First-principles data

We ran r²SCAN + spin-orbit coupling on conduction electrons in Cu2 Sn1 Te3 [Imm2, No. 44] (remark: The undoped crystal's own electrons and holes change the coefficient by 10 μV/K or more up to 10²⁰ per cm³ at 300 K, up to 10²⁰ at 600 K and up to 10²⁰ at 900 K, and the second set's often at heavier doping and lower temperature too. Those values hang on the overlap, and on giving electrons and holes the same relaxation time. r2SCAN can close a real gap. HSE06 gives these bands no gap) and found that its Seebeck coefficient S at T = 600 K and doping concentration 1e+18 cm⁻³ is -7 μV/K, its Seebeck coefficient S at T = 600 K and doping concentration 1e+19 cm⁻³ is -9 μV/K, its Seebeck coefficient S at T = 600 K and doping concentration 1e+20 cm⁻³ is -30 μV/K and its Seebeck coefficient S at T = 600 K and doping concentration 1e+21 cm⁻³ is -69 μV/K.

When γ-CoV2O6 [P-1] is calculated with r²SCAN+U, the specific heat at constant volume at 298 K is 0.633 J g⁻¹ K⁻¹.

When 3R-tantalum diselenide [R3m, No. 160] is calculated with r²SCAN+rVV10, the rms thermal displacement of Ta atoms parallel to c at 298 K is 0.093 angstrom, the square root of the mean-square displacement (MSD) of Ta along an axis normal to c at 298 K is 0.073 angstrom, the rms thermal displacement of Se atoms parallel to c at 298 K is 0.090 angstrom and the square root of the mean-square displacement (MSD) of Se along an axis normal to c at 298 K is 0.082 angstrom.

We ran r²SCAN+U and HSE06 on FeIn(AsO4)2 [I-4m2] and found that its total (electronic + ionic) dielectric constant is 16.9.

When Al2 Ni6 Y3 [Im-3m, No. 229] is calculated with r2SCAN, the room-temperature resistivity is 61.0 μΩ-cm.

When Ba1 N4 Sr1 Ti2 [P4mm, No. 99] is calculated with r2SCAN, the rms thermal displacement of Ba atoms parallel to c at 298 K is 0.081 angstrom, the square root of the mean-square displacement (MSD) of Ba along an axis normal to c at 298 K is 0.080 angstrom, the rms thermal displacement of Sr atoms parallel to c at 298 K is 0.094 angstrom, the square root of the mean-square displacement (MSD) of Sr along an axis normal to c at 298 K is 0.090 angstrom, the rms thermal displacement of Ti atoms parallel to c at 298 K is 0.063 angstrom and the square root of the mean-square displacement (MSD) of Ti along an axis normal to c at 298 K is 0.061 angstrom.

When Ba3Ru2O7 [I4/mmm] is calculated with r2SCAN, the cell volume per atom is 14.4 Å^3/atom.

When corundum-type In2O3 [R-3c] is calculated with r2SCAN, the high-frequency dielectric constant ε∞ is 4.47, the lattice contribution to the static dielectric constant is 7.64, the RI is 2.12, the birefringence is 0.053, the electronic zero-frequency reflectivity R(0) is 0.128 and the electronic polarizability is 8.17 Å³ per formula unit. Measurements on In2O3 (Ia-3) find an electronic permittivity of 4.08 (single crystal) and a refractive index of 2.05 (298 K, at photon energy near the band gap).

We ran r2SCAN on magnesium hydroxyfluoride [Pnma, No. 62] and found that its average frequency weighted by the Mg partial VDOS is 338 cm^-1, its average frequency weighted by the O partial VDOS is 449 cm^-1, its average frequency weighted by the H partial VDOS is 1674 cm^-1 and its average frequency weighted by the F partial VDOS is 289 cm^-1.

When C2 Na2 Pt1 [P-3m1, No. 164] is calculated with r2SCAN, the cohesion energy calculated with SO coupling is 4.62 eV per atom.

We ran r2SCAN on Ag1 Ba1 Cr1 Se3 [P21/m, No. 11] (T = 300 K) and found that its cubic force at classical thermal amplitudes (% of harmonic) is 20, its four-phonon percentage of the total scattering rate of heat-carrying phonons is 14 and its coherences' conductivity κC as a percentage of total lattice thermal conductivity is 13.

When conduction electrons in Cu2 Se3 Zr1 [C2/m, No. 12] is calculated with r²SCAN + spin-orbit coupling (remark: The undoped crystal's own electrons and holes change the coefficient by 10 μV/K or more up to 10¹⁸ per cm³ at 600 K and up to 10¹⁹ at 900 K, and the second set's often at heavier doping and lower temperature too. Those values hang on the gap, and on giving electrons and holes the same relaxation time. r2SCAN usually makes a gap too narrow. HSE06 gives these bands a gap of 1.01 eV), the Seebeck coefficient S at T = 600 K and doping concentration 1e+18 cm⁻³ is -416 μV/K, the Seebeck coefficient S at T = 600 K and doping concentration 1e+19 cm⁻³ is -401 μV/K, the Seebeck coefficient S at T = 600 K and doping concentration 1e+20 cm⁻³ is -213 μV/K and the Seebeck coefficient S at T = 600 K and doping concentration 1e+21 cm⁻³ is -41 μV/K.